Relaxed structures from a DFT study of the etch step (*Si)3SiCl + HF(g) → (*Si)2SiClF + *SiH (HF breaking the Si-Si back bond) on Si(111), with one H on each top Si atom

They can include metastable forms, forms that only their symmetry keeps from distorting, and reference structures, such as a clean host or a free molecule. Many lattices were held, and may come from another functional. Learned potentials proposed many of the starting structures, and made any amorphous part.

A slab (1 Cl, 1 F, 18 H and 54 Si atoms), relaxed in r2SCAN+rVV10 with the first 27 atoms held:
74
Lattice="11.531 0 0 -5.7655 9.9861 0 0 0 25" pbc="T T F"
H 1.922 1.11 6
H 5.765 1.11 6
H 9.609 1.11 6
H 0 4.438 6
H 3.844 4.438 6
H 7.687 4.438 6
H -1.922 7.767 6
H 1.922 7.767 6
H 5.766 7.767 6
Si 1.922 1.11 7.496
Si 5.765 1.11 7.496
Si 9.609 1.11 7.496
Si 0 4.438 7.496
Si 3.844 4.438 7.496
Si 7.687 4.438 7.496
Si -1.922 7.767 7.496
Si 1.922 7.767 7.496
Si 5.766 7.767 7.496
Si 0 0 8.28
Si 3.844 0 8.28
Si 7.687 0 8.28
Si -1.922 3.329 8.28
Si 1.922 3.329 8.28
Si 5.766 3.329 8.28
Si -3.844 6.657 8.28
Si 0 6.657 8.28
Si 3.844 6.657 8.28
Si 0 -0.001 10.627
Si 7.688 0.001 10.63
Si 1.921 3.328 10.627
Si 5.769 3.325 10.628
Si 9.609 3.326 10.63
Si -3.841 6.659 10.626
Si 0.001 6.658 10.627
Si 3.842 6.66 10.626
Si -1.921 9.982 10.627
Si 0.001 2.218 11.415
Si 3.844 2.217 11.404
Si 7.689 2.218 11.428
Si -1.92 5.546 11.411
Si 1.923 5.546 11.411
Si 5.766 5.548 11.399
Si -3.844 8.877 11.416
Si 0.002 8.875 11.417
Si 3.845 8.877 11.416
Si 5.766 5.56 13.747
Si 0 2.214 13.764
Si 3.844 2.204 13.753
Si 7.688 2.208 13.786
Si -1.911 5.552 13.76
Si 1.914 5.553 13.764
Si -3.844 8.877 13.767
Si 0.003 8.876 13.766
Si 3.843 8.878 13.766
Si 1.921 1.109 14.531
Si 5.76 1.104 14.542
Si 9.618 1.105 14.543
Si 0.001 4.43 14.531
Si 3.846 4.432 14.482
Si 7.688 4.446 14.495
Si -1.92 7.768 14.528
Si 1.925 7.769 14.534
Si 5.764 7.771 14.531
H 1.928 1.108 16.024
H 5.735 1.093 16.033
H 9.636 1.096 16.034
H -0.008 4.437 16.025
H 7.684 4.519 15.999
H -1.921 7.761 16.022
H 1.921 7.77 16.027
H 5.766 7.76 16.025
Cl 3.883 4.423 16.567
H 7.583 3.183 17.062
F 7.665 2.386 17.534

A slab (1 Cl, 1 F, 18 H and 54 Si atoms), relaxed in r2SCAN+rVV10 with the first 27 atoms held:
74
Lattice="11.531 0 0 -5.7655 9.9861 0 0 0 25" pbc="T T F"
H 1.922 1.11 6
H 5.765 1.11 6
H 9.609 1.11 6
H 0 4.438 6
H 3.844 4.438 6
H 7.687 4.438 6
H -1.922 7.767 6
H 1.922 7.767 6
H 5.766 7.767 6
Si 1.922 1.11 7.496
Si 5.765 1.11 7.496
Si 9.609 1.11 7.496
Si 0 4.438 7.496
Si 3.844 4.438 7.496
Si 7.687 4.438 7.496
Si -1.922 7.767 7.496
Si 1.922 7.767 7.496
Si 5.766 7.767 7.496
Si 0 0 8.28
Si 3.844 0 8.28
Si 7.687 0 8.28
Si -1.922 3.329 8.28
Si 1.922 3.329 8.28
Si 5.766 3.329 8.28
Si -3.844 6.657 8.28
Si 0 6.657 8.28
Si 3.844 6.657 8.28
Si 0.005 0.001 10.625
Si 3.843 0.005 10.637
Si 7.68 0.004 10.625
Si -1.909 3.319 10.626
Si 1.93 3.341 10.628
Si 5.751 3.318 10.638
Si 0.015 6.653 10.618
Si 3.819 6.673 10.613
Si 7.688 6.651 10.644
Si 0.019 2.216 11.415
Si 7.69 2.227 11.408
Si -1.903 5.537 11.394
Si 1.934 5.55 11.435
Si 5.732 5.546 11.396
Si -3.843 8.87 11.415
Si -0.002 8.867 11.404
Si 3.843 8.892 11.407
Si 3.832 2.225 11.455
Si -1.724 5.528 13.728
Si 5.44 5.685 13.729
Si 0.033 8.829 13.744
Si 0.04 2.218 13.764
Si 3.844 2.174 13.82
Si 7.664 2.179 13.756
Si 2.176 5.477 13.772
Si -3.832 8.831 13.762
Si 3.798 8.926 13.753
H 6.957 5.326 14.321
Si 5.766 1.036 14.545
Si 1.923 1.054 14.546
Si 9.624 1.144 14.518
Si 0.199 4.442 14.499
Si -1.892 7.73 14.519
Si 1.943 7.703 14.502
Si 5.711 7.853 14.534
Si 8.08 4.283 14.647
Si 4.124 4.226 14.949
F 5.413 3.69 15.877
H 1.898 1.037 16.039
H 5.81 0.985 16.033
H 9.607 1.139 16.012
H 0.08 4.454 15.986
H -1.892 7.719 16.013
H 1.93 7.765 15.994
H 5.707 7.794 16.026
H 8.068 4.313 16.132
Cl 3.064 4.749 16.697

A slab (1 Cl, 1 F, 18 H and 54 Si atoms), relaxed in r2SCAN+rVV10 with the first 27 atoms held:
74
Lattice="11.531 0 0 -5.7655 9.9861 0 0 0 25" pbc="T T F"
H 1.922 1.11 6
H 5.765 1.11 6
H 9.609 1.11 6
H 0 4.438 6
H 3.844 4.438 6
H 7.687 4.438 6
H -1.922 7.767 6
H 1.922 7.767 6
H 5.766 7.767 6
Si 1.922 1.11 7.496
Si 5.765 1.11 7.496
Si 9.609 1.11 7.496
Si 0 4.438 7.496
Si 3.844 4.438 7.496
Si 7.687 4.438 7.496
Si -1.922 7.767 7.496
Si 1.922 7.767 7.496
Si 5.766 7.767 7.496
Si 0 0 8.28
Si 3.844 0 8.28
Si 7.687 0 8.28
Si -1.922 3.329 8.28
Si 1.922 3.329 8.28
Si 5.766 3.329 8.28
Si -3.844 6.657 8.28
Si 0 6.657 8.28
Si 3.844 6.657 8.28
Si 3.849 0.025 10.638
Si 11.527 0.004 10.627
Si -1.913 3.314 10.627
Si 1.927 3.332 10.644
Si 5.761 3.319 10.63
Si -3.832 6.676 10.601
Si 0.021 6.652 10.639
Si 3.825 6.657 10.619
Si 1.918 9.98 10.628
Si 5.779 5.556 11.331
Si 0.009 2.217 11.439
Si 7.692 2.214 11.414
Si -1.927 5.544 11.359
Si -3.84 8.883 11.386
Si -0.006 8.876 11.42
Si 3.843 8.872 11.411
Si 3.844 2.242 11.478
Si 1.936 5.535 11.485
Si 5.327 5.622 13.601
Si -1.927 5.577 13.685
Si -3.864 8.859 13.718
Si 7.72 2.113 13.766
Si 0.011 2.209 13.798
Si 3.836 8.835 13.759
Si -0.011 8.873 13.771
Si 3.832 2.237 13.856
Si 1.889 5.523 13.871
H 6.434 4.641 14.241
Si 9.649 1.046 14.536
Si 5.77 7.729 14.488
Si -1.949 7.769 14.508
Si 1.919 1.054 14.554
Si 5.758 1.096 14.564
Si 7.926 4.274 14.596
Si -0.08 4.438 14.553
Si 1.9 7.764 14.556
Si 3.641 4.335 14.937
H 1.876 0.884 16.031
H 9.617 1.05 16.03
H -0.292 4.497 16.024
H -1.967 7.728 16.001
H 5.764 7.666 15.978
H 1.909 7.828 16.049
H 5.815 1.071 16.056
H 7.835 4.386 16.077
F 4.749 4.79 16.064
Cl 2.384 3.656 16.6

A slab (1 Cl, 1 F, 18 H and 54 Si atoms), relaxed in r2SCAN+rVV10 with the first 27 atoms held:
74
Lattice="11.531 0 0 -5.7655 9.9861 0 0 0 25" pbc="T T F"
H 1.922 1.11 6
H 5.765 1.11 6
H 9.609 1.11 6
H 0 4.438 6
H 3.844 4.438 6
H 7.687 4.438 6
H -1.922 7.767 6
H 1.922 7.767 6
H 5.766 7.767 6
Si 1.922 1.11 7.496
Si 5.765 1.11 7.496
Si 9.609 1.11 7.496
Si 0 4.438 7.496
Si 3.844 4.438 7.496
Si 7.687 4.438 7.496
Si -1.922 7.767 7.496
Si 1.922 7.767 7.496
Si 5.766 7.767 7.496
Si 0 0 8.28
Si 3.844 0 8.28
Si 7.687 0 8.28
Si -1.922 3.329 8.28
Si 1.922 3.329 8.28
Si 5.766 3.329 8.28
Si -3.844 6.657 8.28
Si 0 6.657 8.28
Si 3.844 6.657 8.28
Si 11.53 0 10.629
Si -1.922 3.328 10.629
Si 1.919 3.328 10.628
Si 5.769 3.327 10.627
Si -3.84 6.658 10.628
Si -0.001 6.658 10.628
Si 3.844 6.661 10.629
Si -1.922 9.983 10.625
Si 1.924 9.984 10.629
Si 0 2.218 11.417
Si 3.845 2.218 11.403
Si 7.69 2.216 11.417
Si -1.921 5.546 11.417
Si 1.924 5.548 11.409
Si 5.766 5.548 11.408
Si -3.844 8.877 11.413
Si 0.001 8.877 11.412
Si 3.845 8.877 11.425
Si -0.002 2.217 13.768
Si 3.844 2.202 13.752
Si 7.691 2.216 13.767
Si -1.92 5.549 13.768
Si 1.908 5.559 13.763
Si 5.784 5.559 13.76
Si -3.841 8.877 13.761
Si 0 8.876 13.76
Si 3.845 8.874 13.779
Si 1.919 1.108 14.53
Si 5.77 1.107 14.529
Si 9.611 1.107 14.537
Si -0.001 4.433 14.533
Si 3.848 4.437 14.457
Si 7.693 4.433 14.532
Si -1.92 7.769 14.526
Si 1.918 7.773 14.538
Si 5.773 7.774 14.538
H 1.931 1.107 16.024
H 5.761 1.105 16.022
H 9.611 1.113 16.03
H 0.002 4.439 16.027
H 7.69 4.439 16.026
H -1.92 7.772 16.02
H 1.892 7.768 16.029
H 5.799 7.768 16.029
Cl 3.854 4.372 16.574
H 3.853 6.404 17.428
F 3.845 7.273 17.767

A slab (1 Cl, 1 F, 18 H and 54 Si atoms), relaxed in r2SCAN+rVV10 with the first 27 atoms held:
74
Lattice="11.531 0 0 -5.7655 9.9861 0 0 0 25" pbc="T T F"
H 1.922 1.11 6
H 5.765 1.11 6
H 9.609 1.11 6
H 0 4.438 6
H 3.844 4.438 6
H 7.687 4.438 6
H -1.922 7.767 6
H 1.922 7.767 6
H 5.766 7.767 6
Si 1.922 1.11 7.496
Si 5.765 1.11 7.496
Si 9.609 1.11 7.496
Si 0 4.438 7.496
Si 3.844 4.438 7.496
Si 7.687 4.438 7.496
Si -1.922 7.767 7.496
Si 1.922 7.767 7.496
Si 5.766 7.767 7.496
Si 0 0 8.28
Si 3.844 0 8.28
Si 7.687 0 8.28
Si -1.922 3.329 8.28
Si 1.922 3.329 8.28
Si 5.766 3.329 8.28
Si -3.844 6.657 8.28
Si 0 6.657 8.28
Si 3.844 6.657 8.28
Si 0.002 -0.001 10.626
Si -1.922 3.329 10.628
Si 1.92 3.329 10.628
Si 5.768 3.327 10.627
Si -3.84 6.659 10.628
Si -0.001 6.657 10.629
Si 3.842 6.659 10.628
Si -1.922 9.981 10.627
Si 1.921 9.985 10.628
Si -0.001 2.217 11.412
Si 3.844 2.217 11.404
Si 7.689 2.217 11.416
Si -1.921 5.546 11.419
Si 1.923 5.547 11.417
Si 5.766 5.548 11.405
Si -3.844 8.876 11.418
Si 0.001 8.875 11.417
Si 3.846 8.878 11.411
Si -0.002 2.218 13.76
Si 3.842 2.203 13.754
Si 7.688 2.219 13.766
Si -1.922 5.549 13.77
Si 1.901 5.561 13.775
Si 5.779 5.558 13.757
Si -3.841 8.874 13.77
Si 0 8.877 13.767
Si 3.844 8.878 13.758
Si 1.916 1.109 14.53
Si 5.769 1.109 14.53
Si 9.61 1.108 14.525
Si -0.008 4.428 14.539
Si 3.843 4.438 14.46
Si 7.689 4.436 14.532
Si -1.918 7.766 14.535
Si 1.927 7.781 14.537
Si 5.763 7.773 14.531
H 1.925 1.115 16.024
H 5.76 1.112 16.024
H 9.612 1.104 16.019
H -0.017 4.416 16.03
H 7.683 4.441 16.026
H -1.917 7.768 16.028
H 1.934 7.797 16.028
H 5.76 7.765 16.025
Cl 3.893 4.404 16.577
H 2.14 5.433 17.432
F 1.393 5.873 17.777

A slab (1 Cl, 1 F, 18 H and 54 Si atoms), relaxed in r2SCAN+rVV10 with the first 27 atoms held:
74
Lattice="11.531 0 0 -5.7655 9.9861 0 0 0 25" pbc="T T F"
H 1.922 1.11 6
H 5.765 1.11 6
H 9.609 1.11 6
H 0 4.438 6
H 3.844 4.438 6
H 7.687 4.438 6
H -1.922 7.767 6
H 1.922 7.767 6
H 5.766 7.767 6
Si 1.922 1.11 7.496
Si 5.765 1.11 7.496
Si 9.609 1.11 7.496
Si 0 4.438 7.496
Si 3.844 4.438 7.496
Si 7.687 4.438 7.496
Si -1.922 7.767 7.496
Si 1.922 7.767 7.496
Si 5.766 7.767 7.496
Si 0 0 8.28
Si 3.844 0 8.28
Si 7.687 0 8.28
Si -1.922 3.329 8.28
Si 1.922 3.329 8.28
Si 5.766 3.329 8.28
Si -3.844 6.657 8.28
Si 0 6.657 8.28
Si 3.844 6.657 8.28
Si 3.85 0.037 10.647
Si 11.517 0 10.627
Si 1.916 3.324 10.65
Si 5.762 3.332 10.63
Si 9.601 3.316 10.627
Si 0.033 6.643 10.647
Si -3.785 6.692 10.574
Si 3.843 6.651 10.63
Si 1.91 9.979 10.629
Si 5.835 5.588 11.276
Si -0.011 2.212 11.433
Si 7.675 2.21 11.415
Si -1.913 5.541 11.379
Si -3.843 8.888 11.379
Si -0.011 8.869 11.421
Si 3.831 8.868 11.415
Si 3.837 2.258 11.502
Si 1.951 5.52 11.501
H 4.538 4.828 13.647
Si 5.835 5.584 13.575
Si -2.002 5.53 13.708
Si -3.901 8.812 13.709
Si -0.043 2.194 13.789
Si 7.64 2.187 13.766
Si 3.792 8.85 13.766
Si -0.044 8.851 13.772
Si 3.773 2.161 13.896
Si 1.84 5.514 13.895
Si 1.839 0.993 14.54
Si 9.563 1.081 14.533
Si -0.138 4.424 14.538
Si 7.625 4.412 14.489
Si -1.978 7.734 14.502
Si 5.71 7.721 14.49
Si 5.736 1.07 14.574
Si 1.873 7.759 14.573
Si 3.349 4.15 15.12
F 4.553 4.846 15.947
H 1.798 0.842 16.02
H 9.561 1.08 16.028
H -0.29 4.464 16.018
H 7.596 4.488 15.979
H -1.998 7.722 15.996
H 5.762 7.659 15.98
H 5.801 1.044 16.066
H 1.884 7.826 16.066
Cl 2.285 3.538 16.812
